polar orthorhombic (Pca21) Hf$_{0.75}$Zr$_{0.25}$O$_2$ with Ga on 6.25% of the cation sites and compensating vacancies on 1.56% of the O sites, zero stress, one Hf$_{23}$Zr$_7$Ga$_2$O$_{63}$ SQS supercell, coherent switching path through the t-phase by DFT-r2SCAN (remark: not checked against measurements; the tetragonal structure is distorted) → energy barrier for polarization reversal 47.8 meV per formula unit, energy of the switched state relative to the initial state, with the dopant sites unchanged 32.9 meV per formula unit, c-axis spontaneous polarization, half the polarization change on switching 43.1 μC cm⁻²
reaction RhCp(CO)2* → RhCp(CO)* + CO* on Rh(211) by rev-vdW-DF2 (remark: the path may not begin at the reactant's pose; it probably has a faster way to split) → ν$_{imag}$ of the transition state (magnitude, slab frozen) 144 cm^-1, net QTAIM charge on the adsorbate in the transition state -0.47 e
clean (111) surface of nickel, surface Ni atom (bonded to 9 Ni, and to S of the adsorbate; 0.1 Å above the adsorbate-free surface's top heavy atom; one of 2 alike) beside reacted EtSH (split into C2H5S (on Ni) and H (on Ni)), surface coverage 1.20 nm⁻² by PBEsol ΔSCF on r²SCAN+rVV10 geometries (remark: its lab check passed, but had no case like this; its calibration, in a metal, may not carry over; other products may be lower; about the mean of a spin-split line) → Ni 2p3/2 binding energy (referenced to the Fermi level, calibrated to one measured line) 852.05 eV
BN (space group F$\bar{4}$3m), defect pair of the B vacancy and a substitutional Si impurity at the B site, charge -1, spin 1/2, about Cs symmetry, nucleus: Si with 4 N at 1.62 to 1.74 Å, part of the defect, 3.97 Å from the atom with the most spin by DD-PBE0 on HSE06 geometries → site spin magnetisation (Voronoi-cell integration) 0.004 electrons
O vacancy with 2 N in place of 2 O beside it near the interface of amorphous Al2O3 on β-Ga2O3(-201), within non-crystalline Al$_2$O$_3$, 1.1 Å from interface no. 1 by DFT-HSE06 (remark: one site in one model) → total spin magnetisation in charge state -1 1 μB, largest Hirshfeld-projected spin on any one atom, an Al atom, charge state -1 0.35 μB
non-crystalline SiO$_2$ with free OH at an areal density of 1.4 nm⁻², etch step (*O)3Si(OH) + HF(g) + H2O(g) → (*O)3SiF + H2O(g) + H2O(g) (HF replacing OH, with H2O as the proton's relay), at the silicon atom originally bound to oxygen at 1.62, 1.63, 1.65 and 1.66 Å, with the 1.62 Å bond being cleaved, 1.45 nm² slab model by r²SCAN+rVV10 (remark: one patch of a glass that a learned potential made; one site of one small amorphous model; the surface is metastable, as it has a lower form) → length of the newly formed Si–F bond in the product 1.58 Å
iridium oxide (IrO$_2$) (space group P4$_2$/mnm), P interstitial migration, along the [001] axis of most rapid transport, exposed to PH$_3$ and H$_2$ at 1 bar each, treated as a dilute solid solution with no compound precipitation by r²SCAN+rVV10 + harmonic transition-state theory on rescaled r²SCAN geometries and vibrations (remark: not checked against measurements; one saddle of the network is mostly a move of host atoms, with an assumed prefactor; reaching this path from the most stable site may cost more) → base-10 logarithm of the permeability in atoms per meter per second at 100 °C -29.2, base-10 logarithm of the permeability in atoms per meter per second at 400 °C -6.1, base-10 logarithm of the permeability in atoms per meter per second at 800 °C 4.8
gas-phase ligand-exchange reaction SiH$_2$Br$_2$ + BH$_3$ → SiH$_3$Br + BH$_2$Br by ωB97M-V//ωB97X-D3(BJ) (remark: not checked against measurements) → enthalpy barrier at 298 K with respect to the free reactants on the singlet potential energy surface 40.2 kJ/mol
α-Ga$_2$O$_3$, substitutional Mg impurity at the Ga site, defects of charge +1 at 1×10²⁰ cm⁻³, no scattering by free electrons or holes, mean over crystal directions by r²SCAN + T-matrix and Boltzmann transport (remark: this method missed its lab check on dopants that give free carriers; the defect's scattering is probably a little low) → LTC at 300 K with the defect modelled solely by changes in interatomic force constants 14.0 W m-1 K-1
O at an interstitial site in amorphous In-Ga oxide (In:Ga = 1:5 at. ratio), at a site where it relaxes in charge state 0 to a peroxide ion, with O–Ga bonds of 1.97 and 2.01 Å on one O and 1.92 and 2.02 Å on the other by HISS (remark: a learned potential made the glass; not checked against measurements, and a related check on crystals missed; one site in one model; includes a lasting rearrangement of the glass) → charge-state transition level (0/2−) under the CBM 2.00 eV, charge-state transition level (0/2−) referenced to the VBM 2.04 eV
SiH$_3$CH$_3$ adsorbed on the CO-precovered Si-terminated Mo$_3$Si(110) surface (3.0 CO/nm²), slab cell with a surface area of 1.35 nm² by rev-vdW-DF2 → shortest adsorbate-to-substrate Si–Mo bond distance 2.67 Å, minimum Si-Si bond length between adsorbate and surface 2.80 Å, shortest adsorbate-to-substrate H–Mo bond distance 1.81 Å, carbon–hydrogen bond length in the adsorbate 1.10 Å, carbon–silicon bond length in the adsorbate 1.89 Å, d$_{max}$(Si-H) within the adsorbate 1.71 Å
nickel silicide (NiSi$_2$), (597) surface, CaF₂ structure, non-reconstructed, cut off-axis from (111), complete Si–Ni–Si sandwich atop each terrace, step-edge termination with the next-to-lowest PBEsol energy midway between the Si-rich and Ni-rich limits, fewest neighbors on Si (5), 1 more Si per edge repeat than bulk and terraces account for by LDA on rescaled PBEsol geometries (remark: not checked against measurements) → surface energy (chemical potentials midway between the pure elements' limits) 1.5 J/m^2